Computed values

r2SCAN gives hexagonal cobalt diboride (CoB2) in P6_3/mmc an average DOS within approximately ±0.2 eV of the Fermi level of 0.396 states/eV per atom. HISS gives tetragonal Y2Sc2Ge2N in I4/mmm an average DOS within approximately ±0.2 eV of the Fermi level of 0.519 states/eV per atom. r²SCAN+SOC predicts that hexagonal MoRh5 in P-62m has an average DOS within approximately ±0.2 eV of the Fermi level of 1.082 states/eV per atom. r2SCAN predicts that hexagonal Zr4C2SbS in P-6m2 has an average DOS within approximately ±0.2 eV of the Fermi level of 0.366 states/eV per atom. r2SCAN gives rhombohedral Sc2Au3In2 in R-3m an average DOS within approximately ±0.2 eV of the Fermi level of 0.517 states/eV per atom. rSCAN gives tetragonal HfNb2Pt in P4_2/mmc an average DOS within approximately ±0.2 eV of the Fermi level of 0.653 states/eV per atom. PBEsol predicts that Hf2Zr2O in P4/mmm has an average DOS within approximately ±0.2 eV of the Fermi level of 0.715 states/eV per atom, a G_H of 74.84 GPa, a Young's modulus (Voigt–Reuss–Hill average) of 191.0 GPa, a C11 of 223.4 GPa, a C12 of 97.79 GPa and a C13 of 104.7 GPa. r²SCAN+SOC predicts that Ba2Cd2Au4ZnHg in C222 (remark: doubtful) has an average DOS within approximately ±0.2 eV of the Fermi level of 0.456 states/eV per atom.